Simulation summary

ZnV3(P2O7)2 in P21/c by hybrid DFT (HSE06) => calculated band-gap energy 2.61 eV